Cu2MoCl6 (copper molybdenum chloride) (space group R3), 2D form, 2-layer slab; HSE06+D3(BJ); largest spin moment on one atom 1.598 μB